rhombohedral AlAuO2 in R-3m, No. 166
functional: the study of doping limits (r2SCAN, against HSE06's band edges)
p-type Fermi level limit above Ev: -1.91 eV
depth of the n-type pinning level below the bottom of the conduction band: 1.10 eV

K2NiF4-type barium orthostannate
functional: the study of doping limits (r2SCAN, against HSE06's band edges)
p-type Fermi level limit above Ev: 0.78 eV
depth of the n-type pinning level below the bottom of the conduction band: -0.02 eV

Be2BrF3 in P21
functional: the study of doping limits (r2SCAN, against HSE06's band edges)
p-type Fermi level limit above Ev: 1.40 eV
depth of the n-type pinning level below the bottom of the conduction band: 1.31 eV